Task: estimate the r²SCAN+SOC result for the (110) face of MoRh (P4/mmm, No. 123) (7.7-Å-thick slab).
Answer: work function φ 4.51 eV

Task: estimate the r²SCAN result for a Pb substitutional on In (next to 3 As and 1 Sb) in In₃GaAsSb₃ (R3m, No. 160) (1 in every 12 substituted).
Answer: substitution energy E_sub 1.00 eV

Q: What does r²SCAN+D3(BJ)-ATM give for the (100) face of TiVAl₂ (I4/mmm, No. 139) (7.7-Å-thick slab)?
A: The work function φ is 4.24 eV.

Task: estimate the r²SCAN result for the (010) face of TaNb₂Mo₃ (Amm2, No. 38) (9.6-Å-thick slab).
Answer: electronic density of states near the Fermi level (within about 0.2 eV) 0.979 states/eV per atom